{"compound": "amorphous InGaZnO4 of low density (5.24 g/cm³)", "system": "In atom (bonded to 5 O; to 4 O without the defect; 3.40 Å from the defect) at an O vacancy (charge +2; the missing O was bonded to 1 In, 1 Ga and 1 Zn; nearest metals Zn at 2.2 Å, Ga at 3.0 Å, Zn at 3.4 Å, In at 3.4 Å and Zn at 3.4 Å)", "method": "r2SCAN", "remark": "not checked against measurements; a learned potential made the glass; the structure isn't a minimum in HSE06; includes a lasting rearrangement of the glass; without the cell's charged background, about 0.2 eV higher per unit of positive charge; with the core hole its sign may differ", "initial-state ΔBE(In 1s) vs. the In mean in the defect-free film [eV]": -0.24, "In 1s binding energy shift without final-state effects, relative to the same atom in the absence of the defect [eV]": -0.20}